Computed values

With rev-vdW-DF2, we obtain for the reaction Ti(CH3)2Cp2* → Ti(CH3)Cp2* + CH3* on Si-terminated C54-TiSi2(111) precovered with 7.7 CH3 per nm² (1.82 nm² cell) (remark: the surface itself rearranges) a breaking Ti-C bond distance at the TS of 2.42 angstrom, an imaginary frequency of the transition state (magnitude, rigid slab) of 473 cm-1, a net Bader charge of the adsorbate at the transition state of -0.06 e and a ZPE(TS) − ZPE(reactant state) of 0.00 eV.